Calculated properties

compound	symmetry	functional	V/N [Å3/atom]
Mg2STe	I-42d, no. 122	vdW-DF-C09	28